Simulation summary

1. substitutional germanium defect (Ge_In) near the interface of bixbyite In2O3(001) capped with amorphous Al2O3, 3.7 Å into the bixbyite In2O3 from interface 1: hybrid DFT (HSE06) (remark: one site in one model; shallow levels aren't counted) energetically favored defect charge across the full bandgap of bixbyite In2O3 1 e